Calculated properties

Sn3Pb (I-42d) by MS2 -> average volume per atom 28 Å³/atom
As3Sb5Se12 (Pm) by HSE06+D3 -> average volume per atom 27 Å³/atom